Simulation summary

Bi_2 on fully CH3-terminated Si(111) (one CH3 on each top Si atom), most stable three-dimensional or standing geometry / r2SCAN+rVV10 / d_min(Bi-Bi) in the cluster: 2.66 Å / closest contact with a surface H atom: 3.33 Å / Bader net charge on the supported cluster (positive = electron-deficient): 0.02 e / Σm_Hirshfeld over the cluster atoms (spin only): 0.0 μB / adhesion energy relative to the free cluster frozen in its supported geometry (positive = bound): 0.19 eV